Crystal, Case, Functional, Remark, Result
"HfO2, o-phase, Pbca, antipolar", "clamped to the polar phase's (001) plane at -3% biaxial strain, in its own lowest orientation", r²SCAN+rVV10, -, average effective coordination number of Hf 6.8; mean bond length at Hf sites 2.128 Å; average effective coordination number of O 3.4; mean bond length at O sites 2.125 Å
Pca2₁ Hf0.5Zr0.5O2 with an uncompensated oxygen-vacancy concentration of 3.12% of the O sublattice, "(001) film at 0% biaxial strain, one quasi-random Hf16Zr16O62 cell", r²SCAN+rVV10, -, average effective coordination number of Hf 6.7; mean bond length at Hf sites 2.132 Å; average effective coordination number of Zr 6.4; mean bond length at Zr sites 2.140 Å; average effective coordination number of O 3.4; mean bond length at O sites 2.135 Å
CaHfO3 with the perovskite structure, "(111) film at -2% biaxial strain, space group P21/c", r²SCAN+rVV10, not checked against measurements, effective CN of Hf atoms 6; max. Hf displacement from ideal site 0.00 Å; max. O displacement from ideal site 0.64 Å
"perovskite SrHfO3:N,F (1 N_O + 1 F_O per 8 f.u.)", "lowest arrangement found, stress-free, space group P1", r²SCAN+rVV10, not checked against measurements, effective CN of Hf atoms 5.9; max. Hf displacement from ideal site 0.14 Å; max. O displacement from ideal site 0.50 Å; max. N displacement from ideal site 0.44 Å; max. F displacement from ideal site 0.47 Å
Pca2₁ Hf0.25Zr0.75O2 with an uncompensated oxygen-vacancy concentration of 3.12% of the O sublattice, "stress-free, one quasi-random Zr24Hf8O62 cell", r²SCAN+rVV10, -, average effective coordination number of Hf 6.7; mean bond length at Hf sites 2.128 Å; average effective coordination number of Zr 6.5; mean bond length at Zr sites 2.144 Å; average effective coordination number of O 3.4; mean bond length at O sites 2.138 Å
orthorhombic Pca2₁ Hf0.5Zr0.5O2, "(101) film at +3% biaxial strain, one quasi-random Hf16Zr16O64 cell", r²SCAN+rVV10, -, average effective coordination number of Hf 6.6; mean bond length at Hf sites 2.145 Å; average effective coordination number of Zr 6.5; mean bond length at Zr sites 2.154 Å; average effective coordination number of O 3.3; mean bond length at O sites 2.151 Å
Pca2₁ Hf0.5Zr0.5O2 with an uncompensated oxygen-vacancy concentration of 1.56% of the O sublattice, "(001) film at 0% biaxial strain, one quasi-random Hf16Zr16O63 cell", r²SCAN+rVV10, -, average effective coordination number of Hf 6.8; mean bond length at Hf sites 2.133 Å; average effective coordination number of Zr 6.5; mean bond length at Zr sites 2.143 Å; average effective coordination number of O 3.4; mean bond length at O sites 2.136 Å
Pca2₁ Hf0.5Zr0.5O2 with an uncompensated oxygen-vacancy concentration of 3.12% of the O sublattice, "stress-free, one quasi-random Hf16Zr16O62 cell", r²SCAN+rVV10, -, average effective coordination number of Hf 6.7; mean bond length at Hf sites 2.132 Å; average effective coordination number of Zr 6.4; mean bond length at Zr sites 2.140 Å; average effective coordination number of O 3.4; mean bond length at O sites 2.135 Å
rutile TiO2 with 1 Hf for Ti in 8 formula units, "(001) film at -2% biaxial strain, space group C2/m", r²SCAN+rVV10, not checked against measurements, effective CN of Hf atoms 6; max. Hf displacement from ideal site 0.00 Å; max. O displacement from ideal site 0.11 Å
"Ca-Hf co-doped h-BN-like Al0.75Sc0.25N (2.08% Ca, 2.08% Hf of cation sites), constrained to be planar", "stress-free, one quasi-random Al34Sc12HfCaN48 cell", r²SCAN+rVV10, -, average effective coordination number of Hf 4.9; mean bond length at Hf sites 2.080 Å; average effective coordination number of N 4.5; mean bond length at N sites 2.005 Å
tetragonal (P42/nmc) Hf0.5Zr0.5O2 with S on 6.25% of the anion sites, "stress-free, one quasi-random Hf16Zr16O60S4 cell", r²SCAN+rVV10, "the tetragonal cell is distorted, and is tetragonal only on average", average effective coordination number of Hf 6.2; mean bond length at Hf sites 2.132 Å; average effective coordination number of Zr 6.1; mean bond length at Zr sites 2.153 Å; average effective coordination number of O 3.3; mean bond length at O sites 2.139 Å
monoclinic (P21/c) HfO2 with uncompensated vacancies on 3.12% of the O sites, "clamped to the polar phase's (111) plane at -2% biaxial strain, in its own lowest orientation, Hf32O62 cell", r²SCAN+rVV10, the monoclinic phase is strongly distorted, average effective coordination number of Hf 6.2; mean bond length at Hf sites 2.109 Å; average effective coordination number of O 3.3; mean bond length at O sites 2.113 Å
antipolar Pbca phase of HfO2 with uncompensated oxygen vacancies at 1.56% of the oxygen sites, "clamped to the polar phase's (111) plane at 0% biaxial strain, in its own lowest orientation, Hf32O63 cell", r²SCAN+rVV10, -, average effective coordination number of Hf 6.7; mean bond length at Hf sites 2.134 Å; average effective coordination number of O 3.5; mean bond length at O sites 2.132 Å
monoclinic (P21/c) Hf0.75Zr0.25O2 with uncompensated vacancies on 1.56% of the O sites, "stress-free, one quasi-random Hf24Zr8O63 cell", r²SCAN+rVV10, -, average effective coordination number of Hf 6.7; mean bond length at Hf sites 2.126 Å; average effective coordination number of Zr 6.4; mean bond length at Zr sites 2.135 Å; average effective coordination number of O 3.4; mean bond length at O sites 2.129 Å
(001)-oriented TiO2/HfO2 superlattice in the rutile structure, "2 and 1 cation planes in turn, stress-free, space group P21/c", r²SCAN+rVV10, not checked against measurements; the rutile cell can't hold a distortion that may lower it; functionals give different space groups, effective CN of Hf atoms 6; max. Hf displacement from ideal site 0.00 Å; max. O displacement from ideal site 0.08 Å
"perovskite SrHfO3:Ga,Nb (1 Ga_Hf + 1 Nb_Hf per 8 f.u.)", "lowest arrangement found, stress-free, space group P-1", r²SCAN+rVV10, not checked against measurements, effective CN of Hf atoms 6; max. Hf displacement from ideal site 0.00 Å; average distance from Nb to its bonded neighbors 1.989 Å; shortest Nb–X bond (X = any bonded atom) 1.973 Å; effective CN of Nb atoms 6; max. Nb displacement from ideal site 0.00 Å
antipolar Pbca phase of HfO2 with uncompensated oxygen vacancies at 1.56% of the oxygen sites, "stress-free, Hf32O63 cell", r²SCAN+rVV10, -, average effective coordination number of Hf 6.7; mean bond length at Hf sites 2.132 Å; average effective coordination number of O 3.5; mean bond length at O sites 2.130 Å
t-phase (P42/nmc) Hf0.25Zr0.75O2 with an uncompensated O-vacancy concentration of 6.25% of O sites, "stress-free, one quasi-random Zr24Hf8O60 cell", r²SCAN+rVV10, -, average effective coordination number of Hf 6.5; mean bond length at Hf sites 2.136 Å; average effective coordination number of Zr 6.3; mean bond length at Zr sites 2.155 Å; average effective coordination number of O 3.4; mean bond length at O sites 2.149 Å
Pca2₁ Hf0.25Zr0.75O2 with an uncompensated oxygen-vacancy concentration of 4.69% of the O sublattice, "stress-free, one quasi-random Zr24Hf8O61 cell", r²SCAN+rVV10, -, average effective coordination number of Hf 6.7; mean bond length at Hf sites 2.129 Å; average effective coordination number of Zr 6.3; mean bond length at Zr sites 2.141 Å; average effective coordination number of O 3.4; mean bond length at O sites 2.137 Å
perovskite-type SrTiO3/SrHfO3 superlattice with (111) interfaces, "1 and 1 cation planes in turn, stress-free, space group P21/c", r²SCAN+rVV10, not checked against measurements, effective CN of Hf atoms 6; max. Hf displacement from ideal site 0.00 Å; average distance from Ti to its bonded neighbors 1.961 Å; shortest Ti–X bond (X = any bonded atom) 1.960 Å; effective CN of Ti atoms 6; max. Ti displacement from ideal site 0.00 Å
rutile TiO2 supercell (8 formula units) with 1 Hf substituting for Ti, "(110) film clamped to the lattice of RuO2, space group Cm", r²SCAN+rVV10, not checked against measurements; for one orientation of the dopants; its symmetry isn't settled, effective CN of Hf atoms 5.9; max. Hf displacement from ideal site 0.02 Å; max. O displacement from ideal site 0.11 Å
"N-substituted o-Hf0.5Zr0.5O2 (Pca2₁, polar) with N on 3.12% of anion sites and compensating vacancies on 1.56% of O sites", "(001) film at 0% biaxial strain, one quasi-random Hf16Zr16O61N2 cell", r²SCAN+rVV10, -, average effective coordination number of Hf 6.7; mean bond length at Hf sites 2.134 Å; average effective coordination number of Zr 6.6; mean bond length at Zr sites 2.144 Å; average effective coordination number of O 3.4; mean bond length at O sites 2.138 Å
t-phase (P42/nmc) Hf0.75Zr0.25O2 with an uncompensated O-vacancy concentration of 3.12% of O sites, "stress-free, one quasi-random Hf24Zr8O62 cell", r²SCAN+rVV10, -, average effective coordination number of Hf 6.6; mean bond length at Hf sites 2.137 Å; average effective coordination number of Zr 6.2; mean bond length at Zr sites 2.160 Å; average effective coordination number of O 3.3; mean bond length at O sites 2.142 Å
antipolar Pbca phase of HfO2 with uncompensated oxygen vacancies at 3.12% of the oxygen sites, "stress-free, Hf32O62 cell", r²SCAN+rVV10, -, average effective coordination number of Hf 6.6; mean bond length at Hf sites 2.130 Å; average effective coordination number of O 3.4; mean bond length at O sites 2.129 Å